Simulation summary

formula & space group & system & functional & work function [eV] \\
\hline
Hf$_{3}$CoGe$_{2}$ & Pnma & (001) face, 10.3 Å thin film & DFT (r2SCAN) & 4.24 \\